First-principles data

When P substituting for Se (next to 3 Mo) in WMo3S4Se4 (Pmm2) (1 in 8) is calculated with r2SCAN+rVV10, the lattice constant a is 3.242 Å, the b-axis lattice constant is 12.58 Å, the unit-cell parameter c is 5.614 Å, the ⟨d⟩ from the doped site to its 3 NNs is 2.403 Å and the relative change in volume per atom is -1.595 %. When Lu replacing Sn (Lu_Sn) in SnMn3 (P6_3/mmc, hexagonal) (sublattice concentration 1/6) is calculated with DFT (PBEsol), the lattice constant a is 5.411 Å, the unit-cell parameter c is 4.250 Å, the ⟨d⟩ from the doped site to its 12 NNs is 2.776 Å and the relative change in volume per atom is 1.721 %. When Be substituting for Si in Hf2Si (I4/mcm) (1 in 8) is calculated with r2SCAN meta-GGA, the lattice constant a is 6.546 Å, the unit-cell parameter c is 5.149 Å, the ⟨d⟩ from the doped site to its 10 NNs is 2.718 Å and the relative change in volume per atom is -0.396 %. We ran r2SCAN meta-GGA on Mo replacing Ta (Mo_Ta) (15-fold site) in GaTa3C (Cmcm, orthorhombic) (sublattice concentration 1/18) and found that its lattice constant a is 3.231 Å, its b-axis lattice constant is 10.74 Å, its unit-cell parameter c is 8.361 Å, its ⟨d⟩ from the doped site to its 2 NNs is 2.194 Å and its relative change in volume per atom is -0.495 %.